entrance complex for the Rh(CO)4 + HCl abstraction channel of the gas-phase Cl + RhH(CO)4 reaction, doublet
functional: ωB97X-D3(BJ)
r_Rh–H (bond cleaved in the reaction): 1.56 Å
Rh-H MBO (bond broken on reaction): 0.88
Cl–H separation for the bond created by the reaction: 2.78 Å
Mayer bond order of the Cl–H bond formed in the reaction: 0.03

insertion channel of the gas-phase SiCl2 + RhH(CO)4 reaction leading to Rh(SiHCl2)(CO)4
functional: ωB97X-D3(BJ)
length of the reacting Rh–H bond in the first reactant: 1.58 Å
MBO of the reacting Rh–H bond in reactant 1: 0.78
Hirshfeld stockholder charge of the first reactant's rhodium atom: 0.16 e